Computed values

Formula & Symmetry & experiment & Theory & Theoretical bandgap energy [eV] \\
\hline
AlN & P63mc & AlN (2H, P63mc): band gap = 6.2 eV (direct) & HSE06 & 5.6 \\